First-principles data

otherwise H-passivated Si(001)-2×1 surface, reaction SiH2Cl2(g) → SiHCl2* + H* (dissociative adsorption) at the two atoms of one dimer (bare Si and bare Si), slab model with a 2.36 nm² lateral cell
functional: RPBE//r2SCAN+rVV10
remark: not checked against measurements
adsorption energy before reaction (negative if bound): 0.15 eV
reaction energy ΔE, separated reactants → product: -1.70 eV

α-cristobalite SiO2(101) with a single-silanol density of 4.9 × 10^14 cm⁻², etch step (*O)2SiF2 + H2O(g) → (*O)SiF2(OH) + *OH (H2O breaking the Si-O back bond; once the site has reacted with 1 HF), periodic surface cell, 1.63 nm² in area
functional: r2SCAN+rVV10
remark: not checked against measurements
adsorption energy before reaction (negative if bound): -0.71 eV
ΔE_rxn (separated reactants → product): -0.24 eV
product energy relative to the isolated reactants, at the most favourable site found: -0.31 eV

dimerized Si0.5Ge0.5(100)-(2×1) with all dimer atoms singly capped by hydrogen, etch step (*Ge)(*GeH)(*Si)Si(OH) + H2O(g) → (*Ge)(*GeH)Si(OH)2 + *SiH (H2O breaking the Si-Si back bond), initial d(Si–O) = 1.66 Å, d(Si–Si) = 2.36 Å, d(Si–Ge) = 2.40 and 2.47 Å at the reacting Si, 2.36 Å bond cleaved, 1.22 nm² supercell
functional: rev-vdW-DF2//r2SCAN+rVV10
remark: not checked against measurements; one random arrangement of the alloy
reactant adsorption energy (negative if bound): -0.49 eV
ΔE (separated reactants → product): -0.42 eV
relative energy of the product at the best site found (separated reactants as zero): -0.48 eV